First-principles data

- Ca2Zn5Ga (Cmcm): DFT (r2SCAN) Ca 3d PDOS at E_F (states/eV/Ca atom) 0.64, Zn 3d PDOS at E_F (states/eV/Zn atom) 0.008, Ga 4s PDOS at E_F (states/eV/Ga atom) 0.028, Ga 4p PDOS at E_F (states/eV/Ga atom) 0.80